{"compound": "Mg7Co2O9", "space_group": "Fm-3m", "system": "ion: O, by: vacancy, directions: 1", "method": "HSE06 (on a learned potential's structures, which DFT didn't relax again where its forces were small, with any size correction from that potential's own relaxations, and in HSE06's lattice)", "remark": "here with no correction for the supercell's size", "activation energy for oxygen migration by the vacancy mechanism along the most favourable path, calculated with HSE06 [eV]": 2.94}
{"compound": "cubic MgNi2O3", "space_group": "Fm-3m", "system": "ion: O, by: vacancy, directions: 1", "method": "HSE06 (on a learned potential's structures, which DFT didn't relax again where its forces were small, with any size correction from that potential's own relaxations, and in HSE06's lattice)", "remark": "here with no correction for the supercell's size", "activation energy for oxygen migration by the vacancy mechanism along the most favourable path, calculated with HSE06 [eV]": 2.67}
{"compound": "MgNiO2", "space_group": "R-3m", "system": "ion: O, by: vacancy, directions: 1", "method": "HSE06 (on a learned potential's structures, which DFT didn't relax again where its forces were small, with any size correction from that potential's own relaxations, and in HSE06's lattice)", "remark": "here with no correction for the supercell's size", "activation energy for oxygen migration by the vacancy mechanism along the most favourable path, calculated with HSE06 [eV]": 1.95}
{"compound": "rhombohedral Cs2BaO2", "space_group": "R-3m", "system": "ion: O, by: vacancy, directions: 1", "method": "a search for hops corrected in HSE06 (with a learned potential, which alone relaxed some or all structures)", "remark": "here with no correction for the supercell's size", "activation energy for oxygen migration by the vacancy mechanism along the most favourable path, calculated with HSE06 [eV]": 0.46}
{"compound": "Ca2Ta2O7", "space_group": "Fd-3m", "system": "ion: O, by: vacancy, directions: 1", "method": "a search for hops corrected in HSE06 (with a learned potential, which alone relaxed some or all structures)", "activation energy for oxygen migration by the vacancy mechanism along the most favourable path, calculated with HSE06 [eV]": 3.02}
{"compound": "rhombohedral GaCrO3", "space_group": "R-3", "system": "ion: O, by: vacancy, directions: 1", "method": "HSE06 (on a learned potential's structures, which DFT didn't relax again where its forces were small, with any size correction from that potential's own relaxations, and in HSE06's lattice)", "remark": "here with no correction for the supercell's size", "activation energy for oxygen migration by the vacancy mechanism along the most favourable path, calculated with HSE06 [eV]": 1.33}
{"compound": "La2FeGaO6", "space_group": "P21/c", "system": "ion: O, by: vacancy, directions: 1", "method": "HSE06 (on a learned potential's structures, which DFT didn't relax again where its forces were small, with any size correction from that potential's own relaxations, and in HSE06's lattice)", "remark": "here with no correction for the supercell's size", "activation energy for oxygen migration by the vacancy mechanism along the most favourable path, calculated with HSE06 [eV]": 0.34}
{"compound": "perovskite ScCrO3", "system": "ion: O, by: vacancy, directions: 1", "method": "a search for hops corrected in HSE06 (with a learned potential, which alone relaxed some or all structures)", "remark": "here with no correction for the supercell's size", "activation energy for oxygen migration by the vacancy mechanism along the most favourable path, calculated with HSE06 [eV]": 0.87}
{"compound": "ThB4O8", "space_group": "C2/c", "system": "ion: O, by: vacancy, directions: 1", "method": "HSE06 (on a learned potential's structures, which DFT didn't relax again where its forces were small, with any size correction from that potential's own relaxations, and in HSE06's lattice)", "activation energy for oxygen migration by the vacancy mechanism along the most favourable path, calculated with HSE06 [eV]": 2.33}
{"compound": "cubic Gd2Ti2O7", "space_group": "Fd-3m", "system": "ion: O, by: vacancy, directions: 1", "method": "a search for hops corrected in HSE06 (with a learned potential, which alone relaxed some or all structures)", "remark": "here with no correction for the supercell's size", "activation energy for oxygen migration by the vacancy mechanism along the most favourable path, calculated with HSE06 [eV]": 0.38}
{"compound": "monoclinic Sn5O6", "space_group": "P2_1/c", "system": "ion: O, by: vacancy, directions: 1", "method": "a search for hops corrected in HSE06 (with a learned potential, which alone relaxed some or all structures)", "remark": "here with no correction for the supercell's size", "activation energy for oxygen migration by the vacancy mechanism along the most favourable path, calculated with HSE06 [eV]": 0.15}
{"compound": "brannerite-type MgV2O6", "system": "ion: O, by: vacancy, directions: 1", "method": "a search for hops corrected in HSE06 (with a learned potential, which alone relaxed some or all structures)", "remark": "here with no correction for the supercell's size", "activation energy for oxygen migration by the vacancy mechanism along the most favourable path, calculated with HSE06 [eV]": 1.00}
{"compound": "orthorhombic Cu2TiO3", "space_group": "Pccm", "system": "ion: O, by: vacancy, directions: 1", "method": "a search for hops corrected in HSE06 (with a learned potential, which alone relaxed some or all structures)", "activation energy for oxygen migration by the vacancy mechanism along the most favourable path, calculated with HSE06 [eV]": 0.13}
{"compound": "calcite-type AlBO3", "system": "ion: O, by: vacancy, directions: 1", "method": "HSE06 (on a learned potential's structures, which DFT didn't relax again where its forces were small, with any size correction from that potential's own relaxations, and in HSE06's lattice)", "activation energy for oxygen migration by the vacancy mechanism along the most favourable path, calculated with HSE06 [eV]": 1.30}
{"compound": "cubic Mg3CoO4", "space_group": "Pm-3m", "system": "ion: O, by: vacancy, directions: 1", "method": "a search for hops corrected in HSE06 (with a learned potential, which alone relaxed some or all structures)", "remark": "here with no correction for the supercell's size", "activation energy for oxygen migration by the vacancy mechanism along the most favourable path, calculated with HSE06 [eV]": 2.13}
{"compound": "cubic Ba2YTaO6", "space_group": "Fm-3m", "system": "ion: O, by: vacancy, directions: 1", "method": "a search for hops corrected in HSE06 (with a learned potential, which alone relaxed some or all structures)", "activation energy for oxygen migration by the vacancy mechanism along the most favourable path, calculated with HSE06 [eV]": 1.03}
{"compound": "trigonal SrIr2O6", "space_group": "P-31m", "method": "a search for hops corrected in HSE06 (with a learned potential, which alone relaxed some or all structures)", "activation energy for oxygen migration by the vacancy mechanism along the most favourable path, calculated with HSE06 [eV]": 1.32}
{"compound": "columbite-type SnO2", "system": "ion: O, by: vacancy, directions: 1", "method": "a search for hops corrected in HSE06 (with a learned potential, which alone relaxed some or all structures)", "remark": "here with no correction for the supercell's size", "activation energy for oxygen migration by the vacancy mechanism along the most favourable path, calculated with HSE06 [eV]": 1.47}
{"compound": "orthorhombic LaGaO3", "space_group": "Pnma", "system": "ion: O, by: vacancy, directions: 1", "method": "a search for hops corrected in HSE06 (with a learned potential, which alone relaxed some or all structures)", "activation energy for oxygen migration by the vacancy mechanism along the most favourable path, calculated with HSE06 [eV]": 0.35}
{"compound": "rhombohedral AlCrO3", "space_group": "R32", "method": "HSE06 (on a learned potential's structures, which DFT didn't relax again where its forces were small, with any size correction from that potential's own relaxations, and in HSE06's lattice)", "remark": "here with no correction for the supercell's size", "activation energy for oxygen migration by the vacancy mechanism along the most favourable path, calculated with HSE06 [eV]": 1.76}
{"compound": "orthorhombic LaFeO3", "space_group": "Pnma", "system": "ion: O, by: vacancy, directions: 1", "method": "a search for hops corrected in HSE06 (with a learned potential, which alone relaxed some or all structures)", "remark": "here with no correction for the supercell's size", "activation energy for oxygen migration by the vacancy mechanism along the most favourable path, calculated with HSE06 [eV]": 0.43}
{"compound": "alpha-PbO", "space_group": "P4/nmm", "method": "a search for hops corrected in HSE06 (with a learned potential, which alone relaxed some or all structures)", "remark": "here with no correction for the supercell's size", "activation energy for oxygen migration by the vacancy mechanism along the most favourable path, calculated with HSE06 [eV]": 0.41}
{"compound": "orthorhombic FeTi3TaO10", "space_group": "Imma", "system": "ion: O, by: vacancy, directions: 1", "method": "a search for hops corrected in HSE06 (with a learned potential, which alone relaxed some or all structures)", "remark": "here with no correction for the supercell's size", "activation energy for oxygen migration by the vacancy mechanism along the most favourable path, calculated with HSE06 [eV]": 0.21}
{"compound": "orthorhombic SrCeO3", "system": "ion: O, by: vacancy, directions: 1", "method": "a search for hops corrected in HSE06 (with a learned potential, which alone relaxed some or all structures)", "activation energy for oxygen migration by the vacancy mechanism along the most favourable path, calculated with HSE06 [eV]": 0.33}
{"compound": "α-SnO", "system": "ion: O, by: vacancy, directions: 1", "method": "a search for hops corrected in HSE06 (with a learned potential, which alone relaxed some or all structures)", "remark": "here with no correction for the supercell's size", "activation energy for oxygen migration by the vacancy mechanism along the most favourable path, calculated with HSE06 [eV]": 0.34}
{"compound": "orthorhombic Mn2SnO6", "space_group": "Pbcn", "method": "a search for hops corrected in HSE06 (with a learned potential, which alone relaxed some or all structures)", "remark": "here with no correction for the supercell's size", "activation energy for oxygen migration by the vacancy mechanism along the most favourable path, calculated with HSE06 [eV]": 1.46}
{"compound": "Ac2FeGaO6", "space_group": "R32", "system": "ion: O, by: vacancy, directions: 1", "method": "a search for hops corrected in HSE06 (with a learned potential, which alone relaxed some or all structures)", "remark": "here with no correction for the supercell's size", "activation energy for oxygen migration by the vacancy mechanism along the most favourable path, calculated with HSE06 [eV]": 0.38}
{"compound": "Bi2CuO4", "space_group": "P4/ncc", "system": "ion: O, by: vacancy, directions: 1", "method": "HSE06 (on a learned potential's structures, which DFT didn't relax again where its forces were small, with any size correction from that potential's own relaxations, and in HSE06's lattice)", "remark": "here with no correction for the supercell's size", "activation energy for oxygen migration by the vacancy mechanism along the most favourable path, calculated with HSE06 [eV]": 0.69}
{"compound": "Gd2TiO5", "space_group": "Pnma", "method": "HSE06 (on a learned potential's structures, which DFT didn't relax again where its forces were small, with any size correction from that potential's own relaxations, and in HSE06's lattice)", "remark": "here with no correction for the supercell's size", "activation energy for oxygen migration by the vacancy mechanism along the most favourable path, calculated with HSE06 [eV]": 0.50}